Task: estimate the DD-PBE0 result for Ag3TaSSe3 in R3m.
Answer: calculated band-gap energy 2.8 eV

Task: estimate the hybrid DFT (HSE06) result for Pd4PtAg4 in I4/mmm (uniaxial [001] strain of -2%).
Answer: calculated band-gap energy 0.0 eV

Q: What does WC give for WMoAl2 in Pmmm?
A: The calculated band-gap energy is 0.0 eV.

Task: estimate the mBEEF result for InSb3Se2Te4 in R3m.
Answer: calculated band-gap energy 0.2 eV

Q: What does HISS give for PbN3Cl in P21/m (+0.8% uniaxial strain along [001])?
A: The calculated band-gap energy is 4.2 eV.

Task: estimate the GW (G0W0@HSE06) result for WZ aluminum arsenide (uniaxial [0001] strain of -1.2%).
Answer: calculated band-gap energy 2.7 eV
When unstrained AlAs (phase not stated) is measured, the band gap is 2.2 eV (at 0 or 4 K).

Q: What does hybrid DFT (HSE06) give for Sr2O5I in C2?
A: The calculated band-gap energy is 0.0 eV.

Task: estimate the DFT (LDA) result for MgHfN2 in R-3m (uniaxial [0001] strain of -0.5%).
Answer: calculated band-gap energy 1.1 eV

Task: estimate the MS-PBEl result for Ti6N in Cmmm.
Answer: calculated band-gap energy 0.0 eV

Task: estimate the DFT (PBEsol) result for FeIr3 in P4/mmm ((110) in-plane biaxial strain of +2.4%).
Answer: calculated band-gap energy 0.0 eV

Task: estimate the DFT (LDA) result for HfW2MoSi4 in Pm.
Answer: calculated band-gap energy 0.0 eV

Q: What does vdW-DF-cx give for BaCrNiAs2 in I-4m2 (pressurized to 4 GPa)?
A: The calculated band-gap energy is 0.0 eV.

Task: estimate the DFT (PBEsol) result for BaSrPdAg in Amm2.
Answer: calculated band-gap energy 0.0 eV

Q: What does HISS give for InHCl in I4/mmm?
A: The calculated band-gap energy is 3.8 eV.

Task: estimate the r2SCAN+SOC result for Ca2PdSn3 in Cm.
Answer: calculated band-gap energy 0.0 eV

Q: What does hybrid DFT (HSE06) give for PtIrAl2 in I-4m2?
A: The calculated band-gap energy is 0.0 eV.